Calculated properties

CsKSn2O3 [No. 5] by HSE06 → V/N 24 A^3/atom
Rh4SbAs3Se4 [No. 146] by optB86b-vdW → effective mass of electrons 0.46 m_e
TaNb2P3 [No. 109] by r2SCAN → a 3.332 Å, length of lattice vector c 34.36 Å, density 8.003 g cm⁻³, mean NN distance 2.536 Å
CsCdBi [No. 129] by PET-MAD-S 1.6 (machine-learned potential) → Voigt–Reuss–Hill shear modulus 9.27 GPa, VRH Young's modulus 23.26 GPa, c11 34.27 GPa, c12 4.74 GPa, c13 10.26 GPa, c33 23.41 GPa
LaIrH6 [No. 166], under biaxial strain of +1.2% in the (11-20) plane by PBEsol → E(ε) − E(0) 1.238 meV atom⁻¹, average in-plane stress (tensile positive) 1.814 GPa
calcium ferrate(VI) [No. 82], in the unit cell of CaRuO4 by HSE06 → min. optical phonon freq. at Γ (imag. as negative) 105.1 1/cm
InFeF6 [No. 2] by PBEsol → V/N 14 A^3/atom
ScRu2P2 [No. 139] by PET-MAD-S 1.6 (machine-learned potential) → bulk modulus B 164 GPa
GaN [P42/mnm] by PBEsol → calculated bandgap 1.9 eV; vs experimental value: GaN (P63mc): band gap 3.4 eV (bulk)
MgCdSSe [No. 25], under biaxial strain of +1.6% in the (010) plane by PET-MAD-S 1.6+D3(BJ) (machine-learned potential) → V/N 26 A^3/atom
La4Ga2Si3Ge3 [No. 5] by vdW-DF2 → formation energy per atom -0.5 eV per atom
Sc2WN4 [No. 70] by HSE06 → formation energy per atom -1.2 eV per atom